With r2SCAN, we obtain for a dilute Sr solute on Ta's site in theta-TaN (space group P-6m2) (remark: with a chemical potential of -1.59 eV for the replaced atom) a solution energy E_sol (elemental solute reference) of 3.79 eV.
With r2SCAN, we obtain for a dilute solid solution of manganese in famatinite-type Cu₃AsSe₄ (remark: it replaces As; with a chemical potential of -0.28 eV for the replaced atom) a solution energy E_sol (elemental solute reference) of -1.75 eV.
With r2SCAN, we obtain for a dilute La solute on Nb's site in NbN (space group Fm-3m) (remark: with a chemical potential of -0.69 eV for the replaced atom) a solution energy E_sol (elemental solute reference) of -1.25 eV.
Calculations on a dilute Ca solute in Ti3SiN (space group Cmcm) with r2SCAN (remark: it replaces Ti; with a chemical potential of -0.84 eV for the replaced atom) yield a solution energy E_sol (elemental solute reference) of 2.13 eV.
Calculations on a dilute solid solution of rhodium in rhombohedral graphite (C) with r2SCAN+rVV10 (remark: it replaces C) yield a solution energy E_sol (elemental solute reference) of 5.06 eV, an enthalpy of solution at saturation of 5.06 eV, a misfit volume ΔV of 5.7 Å³ per solute atom and a strongest solute–vacancy binding energy among neighboring sites of 6.13 eV.
With r2SCAN, we obtain for a dilute solid solution of platinum in Mg1 Pd2 Sb1 (space group Fm3̄m) (remark: it replaces Pd; with a chemical potential of -0.49 eV for the replaced atom) a solution energy E_sol (elemental solute reference) of -0.35 eV.
Calculations on a dilute solid solution of antimony in yuanjiangite (AuSn) with r2SCAN (remark: it replaces Sn; with a chemical potential of -0.26 eV for the replaced atom) yield a solution energy E_sol (elemental solute reference) of 0.01 eV.
Calculations on a dilute solid solution of tungsten in Mn (space group P4₁32) with r2SCAN (remark: it replaces Mn) yield a solution energy E_sol (elemental solute reference) of 0.77 eV, a misfit volume ΔV of 1.6 Å³ per solute atom and a solute magnetic moment of 0.3 μ_B.
With r2SCAN, we obtain for a dilute solid solution of iron in Cu9 In4 (space group P4̄3m) (remark: it replaces Cu; with a chemical potential of 0.0 eV for the replaced atom) a solution energy E_sol (elemental solute reference) of 0.75 eV.
With r2SCAN, we obtain for a dilute solid solution of manganese in Heusler MgNi₂Sn (remark: it replaces Mg; with a chemical potential of -0.43 eV for the replaced atom) a solution energy E_sol (elemental solute reference) of -0.42 eV.
Calculations on a dilute solid solution of platinum in pyrochlore Y₂Ir₂O₇ with r2SCAN (remark: it replaces Ir; with a chemical potential of -0.79 eV for the replaced atom) yield a solution energy E_sol (elemental solute reference) of -0.51 eV.
With r2SCAN, we obtain for a dilute solid solution of lanthanum in Cu3 Sn1 (space group P6₃/mmc) (remark: it replaces Sn; with a chemical potential of 0.0 eV for the replaced atom) a solution energy E_sol (elemental solute reference) of 0.01 eV.
With r2SCAN+rVV10, we obtain for a dilute solid solution of germanium in delta-Sb₂Te (remark: it replaces Sb; with a chemical potential of 0.0 eV for the replaced atom) a solution energy E_sol (elemental solute reference) of -0.11 eV.
Calculations on a dilute Ca_Ta center in rocksalt TaC (space group Fm3̄m) with r2SCAN (remark: with a chemical potential of -1.38 eV for the replaced atom) yield a solution energy E_sol (elemental solute reference) of 0.17 eV.
Calculations on a dilute solid solution of antimony in cubic V₃Si with r2SCAN (remark: it replaces Si; with a chemical potential of -1.87 eV for the replaced atom) yield a solution energy E_sol (elemental solute reference) of -0.79 eV.
Calculations on a dilute solid solution of barium in gamma′-Cu₃Al with r2SCAN (remark: it replaces Al; with a chemical potential of -0.69 eV for the replaced atom) yield a solution energy E_sol (elemental solute reference) of 3.96 eV.
Calculations on a dilute O solute on B's site in MnB (space group Cmcm) with r2SCAN (remark: with a chemical potential of -0.92 eV for the replaced atom) yield a solution energy E_sol (elemental solute reference) of 0.31 eV.
With r2SCAN, we obtain for a dilute solid solution of manganese in delta1-MoN (remark: it replaces Mo; with a chemical potential of 0.0 eV for the replaced atom) a solution energy E_sol (elemental solute reference) of -0.88 eV.
Calculations on a dilute solid solution of vanadium in C14 Laves phase TaFe₂ with r2SCAN (remark: it replaces Fe; with a chemical potential of -0.05 eV for the replaced atom) yield a solution energy E_sol (elemental solute reference) of -0.32 eV.
Calculations on a dilute Si solute in YMgAg (space group P-62m) with r2SCAN (remark: it replaces Ag; with a chemical potential of -0.63 eV for the replaced atom) yield a solution energy E_sol (elemental solute reference) of -1.82 eV.
Calculations on a dilute solid solution of vanadium in ordered InSb₀.₇₅As₀.₂₅ (space group P4̄3m) with r2SCAN+rVV10 (remark: it replaces In; with a chemical potential of -0.4 eV for the replaced atom) yield a solution energy E_sol (elemental solute reference) of 0.55 eV.
With r2SCAN, we obtain for a dilute Ca solute in L12 Cu3Au (space group Pm-3m) (remark: it replaces Cu; with a chemical potential of -0.03 eV for the replaced atom) a solution energy E_sol (elemental solute reference) of 0.29 eV.
With r2SCAN, we obtain for a dilute solid solution of strontium in L10 MnIr (space group P4/mmm) (remark: it replaces Mn; with a chemical potential of -0.91 eV for the replaced atom) a solution energy E_sol (elemental solute reference) of 3.86 eV.
Calculations on a dilute Si solute in Hf6CO (space group P-31c) with r2SCAN (remark: it replaces O; with a chemical potential of -5.67 eV for the replaced atom) yield a solution energy E_sol (elemental solute reference) of 0.76 eV.
With r2SCAN, we obtain for a dilute Sc solute in Eu2Mn5Al12 (space group R-3m) (remark: it replaces Eu; with a chemical potential of -1.01 eV for the replaced atom) a solution energy E_sol (elemental solute reference) of -0.67 eV.
With r2SCAN, we obtain for a dilute solid solution of iron in theta-CuAl₂ (remark: it replaces Cu; with a chemical potential of -0.48 eV for the replaced atom) a solution energy E_sol (elemental solute reference) of -0.12 eV.
Calculations on a dilute solid solution of copper in B3 Ru2 (space group P6₃/mmc) with r2SCAN (remark: it replaces Ru; with a chemical potential of -0.76 eV for the replaced atom) yield a solution energy E_sol (elemental solute reference) of 2.08 eV.
With r2SCAN, we obtain for a dilute Mn solute in B2 FeRh (space group Pm-3m) (remark: it replaces Fe; with a chemical potential of -0.46 eV for the replaced atom) a solution energy E_sol (elemental solute reference) of -1.08 eV.
Calculations on a dilute solid solution of palladium in Co2 Ga8 Mn1 (space group Cmmm) with r2SCAN (remark: it replaces Co; with a chemical potential of -0.52 eV for the replaced atom) yield a solution energy E_sol (elemental solute reference) of -0.73 eV.
With r2SCAN, we obtain for a dilute Zr_W center in hexagonal WC (space group P6̄m2) (remark: with a chemical potential of -0.35 eV for the replaced atom) a solution energy E_sol (elemental solute reference) of 0.72 eV.
With r2SCAN, we obtain for a dilute Mn solute in WCoP (space group Pnma) (remark: it replaces W; with a chemical potential of 0.0 eV for the replaced atom) a solution energy E_sol (elemental solute reference) of -0.66 eV.
With r2SCAN, we obtain for a dilute solid solution of silicon in Ni2 S6 Ta9 (space group P6̄2m) (remark: it replaces Ni; with a chemical potential of -0.58 eV for the replaced atom) a solution energy E_sol (elemental solute reference) of -1.13 eV.